At the DFT (r2SCAN) level, Ba2 Ga1 O6 Ta1 in P-3m1, trigonal shows a bulk modulus of 151 GPa.

According to DFT (r2SCAN), Mg2 Ni9 Sr1 in P4/mbm, tetragonal has a bulk modulus of 123 GPa.

At the DFT (r2SCAN) level, Ac1 Ge1 Sn1 in Cmmm, orthorhombic shows a bulk modulus of 59 GPa.

At the DFT (r2SCAN) level, Ca6Zr7Tc(BO3)14 in R-3 shows a bulk modulus of 131 GPa.

At the r²SCAN+rVV10 level, AgMgBeAlSe4 in I-4 shows a bulk modulus of 64 GPa.

According to DFT (LDA), Ag1 Cu4 Lu1 in F-43m, cubic has a bulk modulus of 149 GPa.

According to r²SCAN+rVV10, Ag2 Al2 S3 Te1 in C2, monoclinic has a bulk modulus of 63 GPa.

According to r²SCAN+rVV10, Ag1 Cd2 Ga1 S2 Se2 in Cm, monoclinic has a bulk modulus of 52 GPa.